Au5InSn6 (space group P-3m1) was studied in r²SCAN-L, where its density of states within about 0.4 eV of the Fermi level equals 0.413 states/eV per atom. MgAg2SnTe2Se2 (space group No. 42) was studied in WC (remark: doubtful: it includes the strain energy of another functional's geometry), where its energy of formation equals -0.33 eV/atom. HfZrTiPd2Ni2As4 (space group No. 6) was studied in SG4, where its energy of mixing from Zr2TiPd2Ni2As4 and Hf2TiPd2Ni2As4 in the Pm structure equals 0.662 meV/atom. A neutral vacant Ca site (Va_Ca) in CaPd2Sn (space group No. 194) (32-atom cell, from the pure elements) was studied in SOGGA (remark: doubtful: it includes the strain energy of another functional's geometry), where its defect formation energy equals 3.41 eV. The (11-20) face of Hf2ZnC (space group No. 166) (6.5 Å film) was studied in PET-MAD-S 1.6 (machine-learned potential), where its surface energy equals 2.41 J/m2. Within HSE06, La8SbPTe6 (space group C2/m) (remark: doubtful: it includes the strain energy of another functional's geometry) is found to have an energy of mixing from La4PTe3 and La4SbTe3 in the R-3m structure of 4.853 meV/atom. Within r2SCAN, F-site O (O_F) in RhF3 (space group No. 227) (4.17% O) is found to have a net spin moment of the cell of 1 μB and a largest spin moment on one atom of 0.440 μB. Within HSE06, the (110) face of WFePt2 (space group No. 123) (3.8 Å film) (remark: doubtful: the run may have ended in a false, metastable or unconverged electronic or spin state) is found to have a net moment of 0.90 μB/atom. Within r²SCAN+rVV10, the (010) face of BaScAuS3 (space group No. 11) (9.8 Å film) (remark: doubtful: it includes the strain energy of another functional's geometry) is found to have a surface energy of 0.66 J/m2. Within PBEsol+DMFT, the (001) face of Ni2PtF8 (space group No. 12) (12.5 Å film) (remark: not the ground state) is found to have a largest lasting moment of a d shell in the paramagnet of 1.935 μB and a largest instantaneous moment of a d shell of 1.953 μB. The (10-10) face of Ti2CuAl3 (space group No. 194) (8.9 Å film) was studied in r²SCAN+D3(BJ), where its density of states within about 0.2 eV of the Fermi level equals 0.622 states/eV per atom, its spin polarisation near the Fermi level equals -14.72 % and its largest spin moment on one atom equals 0.892 μB. Within PBEsol, the (010) surface of Sr2MgPt2Sn3 (space group Cm) (11.1 Å film) is found to have a work function of 3.72 eV. A neutral vacant La site (Va_La) in Ba2LaNbO6 (space group No. 87) (40-atom cell, from the pure elements) was studied in SevenNet-l3i5 (machine-learned potential), where its defect formation energy equals 11.03 eV. The (110) surface of Hf3FeRh2 (space group P4/mmm) (8.8 Å film) was studied in r2SCAN, where its net moment equals 0.18 μB/atom. Within MVS, the (0001) face of VPd3 (space group No. 194) (8.8 Å film) is found to have a net moment of 0.41 μB/atom. A neutral Zn self-interstitial (Zn_i) in ZnO (space group No. 61) (32-atom cell) was studied in HSE06, where its calculated widest gap near the Fermi level equals 1.651 eV and its calculated gap between filled and empty levels equals 1.651 eV. Experimentally, undoped ZnO (P63mc) has a band gap of 3.25 eV (direct).